reaction MoCp(NO)* → Mo(Cp)* + NO* on Mo(321); harmonic transition-state theory on RPBE//rev-vdW-DF2 (remark: a lower path, on which other bonds change too, may exist); log10 of the forward rate constant in s⁻¹ (200 °C) 11.9; log10 of the forward rate constant in s⁻¹ (300 °C) 12.3; log10 of the forward rate constant in s⁻¹ (400 °C) 12.6; log10 of the backward rate constant in s⁻¹ (300 °C, per site at unit coverages) 11.5
O2(a) → 2 O(a) over Rh(111) predosed with Cl to 4.0 atoms/nm², 1.01 nm² cell; harmonic transition-state theory on r²SCAN+rVV10//rev-vdW-DF2 (remark: the same calculation in rev-vdW-DF2 missed its lab check on clean surfaces' barriers; the slab's lower magnetic state isn't used); log10 of the forward rate constant in s⁻¹ (200 °C) 10.5; log10 of the forward rate constant in s⁻¹ (300 °C) 10.9; log10 of the forward rate constant in s⁻¹ (400 °C) 11.2; log10 of the backward rate constant in s⁻¹ (300 °C, per site at unit coverages) -9.4